Calculated properties

a-(SnO2)0.503(ZnO)0.428(In2O3)0.07 | DFT (r2SCAN) (remark: a learned potential made the glass) | static dielectric constant 13.420
a-(SnO2)0.77(ZnO)0.13(WO3)0.1 | DFT (r2SCAN) (remark: a learned potential made the glass) | static dielectric constant 14.672
a-(In2O3)0.436(SnO2)0.496(Ga2O3)0.068 | DFT (r2SCAN) (remark: a learned potential made the glass) | static dielectric constant 16.284
amorphous In32Zn29Sn28Zr11 oxide | DFT (r2SCAN) (remark: a learned potential made the glass) | static dielectric constant 17.135
a-Ge44Te24Se32 | DFT (r2SCAN) (remark: a learned potential made the glass) | static dielectric constant 19.532
amorphous 72.6SiO2·11.7B2O3·15.6MgO | DFT (r2SCAN) (remark: a learned potential made the glass) | static dielectric constant 4.490
a-(SnO2)0.551(Ga2O3)0.232(In2O3)0.217 | DFT (r2SCAN) (remark: a learned potential made the glass) | static dielectric constant 13.541
amorphous 64.2HfO2·23.5Ta2O5·12.3SrO | DFT (r2SCAN) (remark: a learned potential made the glass) | static dielectric constant 17.878
amorphous Si59B41 oxynitride with 21% N | DFT (r2SCAN) (remark: a learned potential made the glass) | static dielectric constant 4.323
a-(SnO2)0.684(In2O3)0.171(Ga2O3)0.145 | DFT (r2SCAN) (remark: a learned potential made the glass) | static dielectric constant 14.191
a-Si0.55Ca0.27Al0.18O1.318N0.215 | DFT (r2SCAN) (remark: a learned potential made the glass) | static dielectric constant 8.187
a-Al0.59La0.27Hf0.07Si0.07O0.903N0.445 | DFT (r2SCAN) (remark: a learned potential made the glass) | static dielectric constant 16.131
amorphous 27.9Al2O3·52.9SiO2·19.1B2O3 | DFT (r2SCAN) (remark: a learned potential made the glass) | static dielectric constant 4.899
amorphous 60.5SiO2·16.3B2O3·14GeO2·9.3SrO | DFT (r2SCAN) (remark: a learned potential made the glass) | static dielectric constant 4.853
amorphous In87Sn13 oxide | DFT (r2SCAN) (remark: a learned potential made the glass) | static dielectric constant 16.514
amorphous In62Zn24Al9Ga5 oxide | DFT (r2SCAN) (remark: a learned potential made the glass) | static dielectric constant 14.716
amorphous Al78Y22 oxide | DFT (r2SCAN) (remark: a learned potential made the glass) | static dielectric constant 9.499
amorphous Ti67Nb17Ga9Zr7 oxide | DFT (r2SCAN) (remark: a learned potential made the glass) | static dielectric constant 27.181
amorphous 50.4Ta2O5·19.5TiO2·18GeO2·12HfO2 | DFT (r2SCAN) (remark: a learned potential made the glass) | static dielectric constant 19.085
amorphous 53.8In2O3·24.6ZnO·21.5SiO2 | DFT (r2SCAN) (remark: a learned potential made the glass) | static dielectric constant 13.947
a-Si0.84Zr0.16O1.797N0.135 | DFT (r2SCAN) (remark: a learned potential made the glass) | static dielectric constant 5.102
amorphous 39.9Al2O3·32.2SiO2·28MgO | DFT (r2SCAN) (remark: a learned potential made the glass) | static dielectric constant 7.076
amorphous Si56B20La14Y10 oxide | DFT (r2SCAN) (remark: a learned potential made the glass) | static dielectric constant 7.850
amorphous 68Nb2O5·32Al2O3 | DFT (r2SCAN) (remark: a learned potential made the glass) | static dielectric constant 16.241